Calculated properties

Within hybrid DFT (HSE06), Ge substituting for Al in Co2FeAl in Fm-3m (1 in 8) (remark: doubtful: it includes the strain energy of another functional's geometry) is found to have a substitutional energy of 0.1 eV.

An iron substitutional on magnesium (FeMg) in geikielite (magnesium titanate) (1 of 8 replaced) was studied in DFT-PBEsol, where its substitutional energy equals 4.1 eV.

Nb substituting for V in BaHfV2O8 in P-3m1 (1 in 6) was studied in MS0 (remark: doubtful: it includes the strain energy of another functional's geometry), where its substitutional energy equals -0.8 eV.

Re substituting for Si in MgCu2SiSe4 in Pmn21 (1 in 4) was studied in PET-OMat-S (machine-learned potential), where its substitutional energy equals 2.8 eV.

A scandium substitutional on vanadium (Sc$_{\mathrm{V}}$) in Li$_3$VOF$_5$ in P1, triclinic (1 of 4 replaced) was studied in DFT (r2SCAN), where its substitutional energy equals -1.1 eV.

An oxygen substitutional on silicon (OSi) in C40 chromium disilicide (1 of 18 replaced) was studied in hybrid DFT (HSE06), where its substitutional energy equals 2.1 eV.

Within DFT (r2SCAN), a cobalt substitutional on aluminum (CoAl) in beta-silver aluminate (1 of 8 replaced) is found to have a substitutional energy of 5.8 eV.

Within hybrid DFT (HSE06), a phosphorus substitutional on oxygen (PO) in alpha-cristobalite germanium dioxide in P4$_1$2$_1$2, tetragonal (1 of 16 replaced) is found to have a substitutional energy of 4.4 eV.

A magnesium substitutional on zinc (MgZn) in chalcopyrite-type zinc tin antimonide (1 of 10 replaced) was studied in hybrid DFT (HSE06), where its substitutional energy equals -0.3 eV.

A chlorine substitutional on tellurium (ClTe) in B3 beryllium telluride (1 of 27 replaced) was studied in DFT-PBEsol (remark: doubtful), where its substitutional energy equals 1.1 eV.

Within WC, a carbon substitutional on nitrogen (CN) (next to 2 Nb and 4 Ta) in TaNb$_2$N$_3$ in P2$_1$/m, monoclinic (1 of 12 replaced) (remark: doubtful: it includes the strain energy of another functional's geometry) is found to have a substitutional energy of 1.5 eV.

Within DFT-PBEsol, Na substituting for Ca in CaScSe2 in P4/mmm (1 in 8) is found to have a substitutional energy of 1.1 eV.